Within transition-state theory on RPBE//r²SCAN+rVV10, the etch step *RuO2F + *F → RuO2F2(g) (the Ru is an adatom, and takes F from the terrace) on Ru(0001) with 1.0×10¹⁴ F/cm² on its terrace (periodic surface cell, 1.01 nm² in area) (remark: not checked against measurements; a higher saddle may lie on the way; the products lie above the transition state) is found to have a log10 of the rate coefficient for barrier crossing in s⁻¹ at 25 °C of 9.1, a log10 of the rate coefficient for barrier crossing in s⁻¹ at 250 °C of 10.8 and a log10 of the rate coefficient for barrier crossing in s⁻¹ at 600 °C of 11.7.

Within PBEsol ΔSCF on HSE06 geometries, a Si atom (bonded to 1 H at 1.47 Å, 2 O at 1.62 to 1.63 Å and 1 Si at 2.34 Å; 1.4 Å into the amorphous SiO2 from the interface) in a stack of Si(110)–SiO2 interface (remark: atoms' shifts narrowly missed their lab check; one small model of the interface; the frozen core made Si's shifts 12% too large in test molecules; includes this model's interface dipole) is found to have a Si 2p CLS vs. mean BE inside the Si of 1.74 eV, a ΔEB(Si 2p, initial state) relative to the Si interior mean of 0.55 eV and a final-state contribution to the Si 2p core-level shift relative to the mean line inside the silicon of 1.19 eV.